First-principles data

Cs4Cu2AuAg in Pmm2 by PBEsol (remark: doubtful: the cell and its end members may not have kept one structure) -> excess enthalpy over a mechanical mixture of Pmm2 Cs4Au3Ag and Pmm2 Cs4Cu3Ag -15.93 meV atom⁻¹